Q: What does r2SCAN+rVV10 give for Pd replacing W (Pd_W) in 2H-WSe2 (remark: this charge state isn't settled)?
A: The Bader charge of the Pd atom (defect charge +1) is 0.13 e, the Bader charge of the Pd atom (defect charge 0) is 0.12 e and the Bader charge of the Pd atom (defect charge -2) is 0.12 e.

Q: What does r²SCAN give for Pd replacing C (Pd_C) in 4H-SiC (space group P63mc, no. 186) (at the 2b Wyckoff position with 4 Si nearest neighbours, average distance 1.88 Å)?
A: The Bader charge of the Pd atom (defect charge +2) is -1.46 e, the Bader charge of the Pd atom (defect charge +1) is -1.40 e and the Bader charge of the Pd atom (defect charge 0) is -1.40 e.